First-principles data

compound; system; method; effective coordination number of holmium; d_mean(Ho), bond length [Å]; effective coordination number of zirconium; d_mean(Zr), bond length [Å]; effective coordination number of oxygen; d_mean(O), bond length [Å]
tetragonal (P42/nmc) ZrO2 with Ho on 12.5% of the cation sites and compensating vacancies on 3.12% of the O sites; stress-free, one quasi-random Zr28Ho4O62 cell; r2SCAN+rVV10; 7.8; 2.333; 6.8; 2.155; 3.5; 2.174